DFT results

bare W(110), tricarbonyl(cycloheptatriene)molybdenum adsorbed on a full inhibitor layer of bis(dimethylamino)dimethylsilane (bound by SiMe2(NMe2)2 → SiC4H12N* + C2H6N*; 1.3 per nm²), less one molecule per cell,, 1.48 nm² cell | transition-state theory on rev-vdW-DF2//r²SCAN+rVV10 (remark: not checked against measurements; the adsorbed molecule has taken so much charge that it has all but reacted; with estimated vibrations) | Ea(molecular desorption, 250 °C) in the Arrhenius rate law 4.84 eV | log10(k_des/s⁻¹) for molecular desorption at 150 °C -36.0 | log10(k_des/s⁻¹) for molecular desorption at 250 °C -25.0 | log10(k_des/s⁻¹) for molecular desorption at 350 °C -17.5
free-standing (0001) film of 4 cation layers cut from hexagonal (P-3m1) La2O3, indexed on a 3.9 × 3.9 × 6.1 Å cell, 2×2 cell, with 7 H2O taken up on each face per 53 Å² cell | PBEsol on r²SCAN+rVV10 geometries (remark: not checked against measurements; the film left that phase as it relaxed, and what it became depends on the search; the phase may yet survive in DFT; some molecules are loosely bound and turn easily; sensitive to the arrangement of H) | absolute electrostatic potential energy difference between the vacuum regions on either side of the slab 0.00 eV
reaction 7/12 NbSi2(s) + SiH3N(CH3)2(g) → 1/4 Si3N4(s) + 7/12 NbC(s) + 17/12 SiC(s) + 9/2 H2(g) | RPBE//rev-vdW-DF2 (remark: not checked against measurements) | reaction energy (electronic) -0.48 eV | Gibbs free energy of reaction at 200 °C and 1 bar partial pressure of each gas -2.78 eV | Gibbs free energy of reaction at 300 °C and 1 bar partial pressure of each gas -3.11 eV | Gibbs free energy of reaction at 400 °C and 1 bar partial pressure of each gas -3.45 eV
gas-phase dissociation ZnEt(OSiMe3) → ZnEt + OSiMe3 | ωB97M-V//ωB97X-D3(BJ) (remark: not checked against measurements) | bond dissociation energy at 0 K 4.54 eV
the reaction MoCp(CO)2(NO)* → Mo(CO)2(NO)* + (Cp)* on Mo(110) precovered with 1.1 (Cp) per nm², 1.75 nm² cell | rev-vdW-DF2 (remark: this method missed its lab check on clean surfaces' barriers; DFT didn't follow the whole path) | transition-state level on the energy profile, with the gas-phase reactant as zero -3.55 eV
the gas-phase oxidative addition Ir(acac)(CO)2 + SiH2Cl2 → Ir(SiH2Cl)(acac)Cl(CO)2, acac: acetylacetonate | transition-state theory with Eckart tunneling on r²SCAN-D4//ωB97X-D3(BJ) (remark: the same calculation in ωB97M-V missed its lab check on rates; part of the path wasn't followed, so the barrier may be higher; may be far slower at low pressure) | log10 of the bimolecular rate constant in cm³/(molecule·s) at 100 °C (high-pressure limit) -25.9 | log10 of the bimolecular rate constant in cm³/(molecule·s) at 200 °C (high-pressure limit) -23.7 | log10 of the bimolecular rate constant in cm³/(molecule·s) at 300 °C (high-pressure limit) -22.2 | log10 of the bimolecular rate constant in cm³/(molecule·s) at 400 °C (high-pressure limit) -21.1
gaseous Mo(CO)(NH3)⁻, quartet, anion of: ammine(carbonyl)molybdenum | ωB97X-D3(BJ) | zero-point vibrational energy 1.180 eV | harmonic frequency of the softest vibrational mode 66 cm⁻¹ | ω_max (harmonic) 3491 cm⁻¹
gaseous Zr(NH2)2, name: diamidozirconium | B2GP-PLYP-D3(BJ)//ωB97X-D3(BJ) (remark: a ground state's spin is unsure) | singlet-to-triplet electronic energy change 0.00 eV